{"formula": "Bi2RhZr6", "sg": "P-62m, #189", "case": "germanium at the bismuth position, 1/6 substitution", "xc": "GGA-PBEsol", "density of states within about 0.4 eV of the Fermi level [states/eV per atom]": 0.880}
{"formula": "GaV2Ti2S8", "sg": "Imm2, #44", "xc": "r²SCAN", "density of states within about 0.4 eV of the Fermi level [states/eV per atom]": 0.255, "spin polarisation near the Fermi level [%]": 54.88, "largest spin moment on one atom [μB]": 1.769}
{"formula": "Sn4Sr4O11", "sg": "Pm, #6", "xc": "HSE", "energy of formation [eV/atom]": -2.15}
{"formula": "Rh2NiFe7Ta2", "sg": "Pm, #6", "case": "dopants far apart", "xc": "HSE", "density of states within about 0.4 eV of the Fermi level [states/eV per atom]": 0.535, "spin polarisation near the Fermi level [%]": -34.13, "net spin moment of the cell [μB]": 39.7, "largest spin moment on one atom [μB]": 2.970}
{"formula": "VZr4Hf3N8", "sg": "R-3m, #166", "case": "neutral vacancy on the zirconium sublattice (site 2 of 2), 32-atom supercell, referenced to the pure elements", "xc": "r²SCAN", "defect formation energy [eV]": 1.85}
{"formula": "Sn4Pb2S3Se3", "sg": "P2/m, #10", "case": "(110)-oriented surface, 3.6 Å thick film", "xc": "r²SCAN", "ionization energy [eV]": 4.73}
{"formula": "PbY13As7Sb7", "sg": "R3, #146", "xc": "OFR2", "density of states within about 0.4 eV of the Fermi level [states/eV per atom]": 0.221}
{"formula": "Pd2Co5Fe", "sg": "P3m1, #156", "case": "(11-20)-oriented surface, 3.8 Å thick film", "xc": "HSE12", "remark": "doubtful: the cells may be in different spin or electronic states, so their differences needn't come from the stated change", "net moment [μB/atom]": 1.79}